Computed values

Formula & Case & Theory & Remark & C_Q(¹⁷O) [MHz] & η (EFG) \\
\hline
InGaZnO$_{4}$ in a low-density amorphous state at 4.75 g/cm³ & O atom (bonded to 1 In, 1 Ga and 1 Zn; 2.79 Å from the defect) at an O vacancy holding one H (charge +1; as H on metal; the missing O was bonded to 2 In and 1 Ga; nearest metals Ga at 1.8 Å, In at 2.3 Å, In at 2.7 Å, Zn at 3.2 Å and In at 3.5 Å) & r²SCAN & such values missed their lab check; a learned potential made the glass & 5.60 & 0.37 \\